Computed values

formula; system; theory; remark; lost infrared intensity, normalised to one cell and quoted for a single line of matching height [km/mol]
β-Si3N4(0001) with surface densities of 6.0 nm⁻² for NH2 and 6.0 nm⁻² for NH; loss peak (mostly the C-C stretch of CH3 bonded to C) in the infrared difference spectrum (after less before, reacting groups only, field normal to the surface, 20 cm-1 line width) of the step N-Hf(NH2)(NEtMe)2* + NH3 → N-Hf(NH2)2(NEtMe)* + HNEtMe (earlier: Hf(NEtMe)4 binds at N-H and loses NEtMe as HNEtMe, then NH3 replaces the grafted group's NEtMe with NH2, releasing HNEtMe), 1.5 nm² per periodic cell; r2SCAN+rVV10; "not checked against measurements; the product may have lower forms"; 4.0
SiO2(101) (α-cristobalite, 4.9 single silanols/nm²); loss peak (mostly the O-H stretch of OH bonded to Si) in the infrared difference spectrum (after less before, reacting groups only, field normal to the surface, 20 cm-1 line width) of the step O-SiMe3* + MgCp2 → O-Mg(C5H5)* + Si(C5H5)Me3 (earlier: SiMe3(NMe2) binds at O-H and loses NMe2 as HNMe2), 1.6 nm² per periodic cell; r2SCAN+rVV10; "not checked against measurements; the product may have lower forms"; 31